Computed values

a free-standing (011) film of 8 cation layers cut from polar orthorhombic (Pca21) ZrO2, polar axis c, at +1.5% biaxial strain, with 1 × (OH⁻ added on the positive face and H⁺ added on the negative face) per 39 Å² cell by r2SCAN+rVV10 (remark: not checked against measurements; sensitive to the arrangement of H; the k-mesh can miss a band edge) -> IE (positive polar face) 6.96 eV, ionisation energy at the polarisation's negative face 5.57 eV, P+ surface electron affinity 3.29 eV, EA (negative polar face) 1.91 eV, calculated electronic band gap (counting any surface states) 3.66 eV